Simulation summary

BC2V6 (No. 148), +0.5% biaxial strain in the (0001) plane by BEEF-vdW => computed band-gap energy 0.00 eV
Zr4MoN4 (No. 87) by r2SCAN meta-GGA => spectral reflectance at 589 nm 52.94 %, n at 589 nm 3.016, extinction coefficient at 589 nm 3.083, n at 193 nm 2.266, extinction coefficient at 193 nm 1.587
Ru4Ir5 (No. 139) by DFT-LDA (remark: doubtful: it includes the strain energy of another functional's geometry) => E_form -0.02 eV/atom
CsCdCO3F (No. 187) by DFT (PBEsol) => c33 85.93 GPa, c44 15.76 GPa, ν_VRH 0.357, longitudinal sound speed in the polycrystalline material 4.164 km/s, transverse sound velocity vt of the polycrystalline aggregate 1.964 km/s, Debye temperature from elastic constants 263.5 K
VSnPtSe6 (No. 8), no spin by mBEEF (remark: doubtful: it includes the strain energy of another functional's geometry) => energy relative to the ferromagnetically initialized configuration 599.0 meV per V atom
Mg2C3 (No. 12) by rSCAN => E_form 0.04 eV/atom [experiment: Mg2C3 (Pnnm): formation enthalpy = 79.5 kJ/mol (298 K)]
CrV2NbN4 (No. 160) by MACE-MPA-0 (machine-learned potential) => isotropic shear modulus μ (Hill approximation) 89.44 GPa, polycrystalline Young's modulus (Hill) 239.2 GPa, c11 363.5 GPa, c12 191.5 GPa, c13 192.2 GPa, c33 329.7 GPa
C15 UAl2 by DFT-LDA (remark: doubtful) => lowest optical phonon frequency at Γ (imaginary shown as negative) 27.81 1/cm